Calculated properties

EtI adsorbed on hydroxylated monoclinic ZrO2(-111), with 4.5 bridging OH per nm², coverage 0.75 per nm², intact by r2SCAN+rVV10 => shortest bond length between an I atom of the adsorbate and an Zr atom of the surface 3.24 Å, largest-magnitude change in C-H bond length on adsorption (signed) 0.003 Å, largest-magnitude change in I-C bond length on adsorption (signed) 0.001 Å, largest change in C-C bond length on adsorption 0.000 Å